First-principles data

| crystal | functional | specific grain boundary resistance [fΩ m²] |
|---|---|---|
| a Σ9(114) grain boundary in Cu | LDA (SIESTA, unrelaxed, basis: single-ζ polarised, mesh ang: 24, reach ang: 9, transmission mesh ang: 90) | 0.114 |